Computed values

r2SCAN+rVV10 predicts that CsAs4O6I (P6/mmm) has an avg. on-site spring constant k of Cs of 35 N/m, an avg. on-site spring constant k of As of 357 N/m, an avg. on-site spring constant k of O of 228 N/m and an avg. on-site spring constant k of I of 34 N/m. r2SCAN+rVV10 predicts that C8H12Br4 (P21/c) has an avg. on-site spring constant k of C of 721 N/m, an avg. on-site spring constant k of H of 228 N/m and an avg. on-site spring constant k of Br of 112 N/m. r2SCAN+rVV10 predicts that ReBr3 (R-3m) has an avg. on-site spring constant k of Re of 418 N/m and an avg. on-site spring constant k of Br of 105 N/m. r2SCAN+rVV10 predicts that Ca3P2 (C2/m) has an avg. on-site spring constant k of Ca of 83 N/m and an avg. on-site spring constant k of P of 98 N/m. r2SCAN+rVV10 predicts that the thallium tin chloride Tl2SnCl6 (Fm-3m) has an avg. on-site spring constant k of Tl of 14 N/m, an avg. on-site spring constant k of Sn of 257 N/m and an avg. on-site spring constant k of Cl of 74 N/m. r2SCAN+U gives NiSeO3 (Pnma) an avg. on-site spring constant k of Ni of 156 N/m, an avg. on-site spring constant k of Se of 515 N/m and an avg. on-site spring constant k of O of 223 N/m. r2SCAN+rVV10 gives the hafnium selenide HfSe2 (R-3m) an avg. on-site spring constant k of Hf of 160 N/m and an avg. on-site spring constant k of Se of 123 N/m. r2SCAN+U gives the barium hafnium vanadium oxide Ba3Hf2VO9 (C2/m) an avg. on-site spring constant k of Ba of 115 N/m, an avg. on-site spring constant k of Hf of 358 N/m, an avg. on-site spring constant k of V of 303 N/m and an avg. on-site spring constant k of O of 166 N/m. r2SCAN+rVV10 gives the potassium copper vanadium sulfide K2CuVS4 (Fddd) an avg. on-site spring constant k of K of 27 N/m, an avg. on-site spring constant k of Cu of 100 N/m, an avg. on-site spring constant k of V of 400 N/m and an avg. on-site spring constant k of S of 139 N/m. DFT (r2SCAN) predicts that CaB2S4 (Cccm) has an avg. on-site spring constant k of Ca of 65 N/m, an avg. on-site spring constant k of B of 251 N/m and an avg. on-site spring constant k of S of 190 N/m. DFT (r2SCAN) gives CrBe12 intermetallic (I4/mmm) an avg. on-site spring constant k of Cr of 157 N/m and an avg. on-site spring constant k of Be of 159 N/m. r2SCAN+rVV10 gives the calcium bismuth nitride Ca3BiN (P63/mmc) an avg. on-site spring constant k of Ca of 101 N/m, an avg. on-site spring constant k of Bi of 54 N/m and an avg. on-site spring constant k of N of 158 N/m. DFT (r2SCAN) gives the zinc rhodium fluoride ZnRhF6 (P-31c) an avg. on-site spring constant k of Zn of 150 N/m, an avg. on-site spring constant k of Rh of 726 N/m and an avg. on-site spring constant k of F of 131 N/m. DFT (r2SCAN) gives zinc-blende Ge0.5Si0.5 (F-43m) an avg. on-site spring constant k of Ge of 202 N/m and an avg. on-site spring constant k of Si of 207 N/m. DFT (r2SCAN) gives NaYGeO4 (Pnma) an avg. on-site spring constant k of Na of 61 N/m, an avg. on-site spring constant k of Y of 238 N/m, an avg. on-site spring constant k of Ge of 592 N/m and an avg. on-site spring constant k of O of 227 N/m. r2SCAN+rVV10 gives the potassium manganese selenide K2MnSe2 (Ibam) an avg. on-site spring constant k of K of 31 N/m, an avg. on-site spring constant k of Mn of 109 N/m and an avg. on-site spring constant k of Se of 82 N/m. DFT (r2SCAN) predicts that the calcium tantalum oxide CaTa2O6 (P42/mnm) has an avg. on-site spring constant k of Ca of 166 N/m, an avg. on-site spring constant k of Ta of 455 N/m and an avg. on-site spring constant k of O of 221 N/m. DFT (r2SCAN) gives the dysprosium copper sulfide DyCuS2 (Pnma) an avg. on-site spring constant k of Dy of 133 N/m, an avg. on-site spring constant k of Cu of 49 N/m and an avg. on-site spring constant k of S of 124 N/m. DFT (r2SCAN) predicts that ordered Ba0.2Sr0.4Ca0.4F2 (I4/mmm) has an avg. on-site spring constant k of Ba of 144 N/m, an avg. on-site spring constant k of Sr of 142 N/m, an avg. on-site spring constant k of Ca of 108 N/m and an avg. on-site spring constant k of F of 75 N/m. DFT (r2SCAN) gives the zirconium vanadium sulfide Zr9V4S (Cmcm) an avg. on-site spring constant k of Zr of 105 N/m, an avg. on-site spring constant k of V of 91 N/m and an avg. on-site spring constant k of S of 125 N/m. DFT (r2SCAN) predicts that CaCu3Ga2Ta2O12 (Pn-3) has an avg. on-site spring constant k of Ca of 93 N/m, an avg. on-site spring constant k of Cu of 205 N/m, an avg. on-site spring constant k of Ga of 249 N/m, an avg. on-site spring constant k of Ta of 457 N/m and an avg. on-site spring constant k of O of 221 N/m. DFT (r2SCAN) predicts that the barium copper arsenide BaCu2As2 (I4/mmm) has an avg. on-site spring constant k of Ba of 64 N/m, an avg. on-site spring constant k of Cu of 65 N/m and an avg. on-site spring constant k of As of 100 N/m. DFT (r2SCAN) gives RbBi(SCN)4 (P21212) an avg. on-site spring constant k of Rb of 17 N/m, an avg. on-site spring constant k of Bi of 125 N/m, an avg. on-site spring constant k of C of 736 N/m, an avg. on-site spring constant k of N of 558 N/m and an avg. on-site spring constant k of S of 232 N/m. DFT (r2SCAN) gives Sr6TiRu2O12 (C2/m) an avg. on-site spring constant k of Sr of 108 N/m, an avg. on-site spring constant k of Ti of 297 N/m, an avg. on-site spring constant k of Ru of 533 N/m and an avg. on-site spring constant k of O of 164 N/m.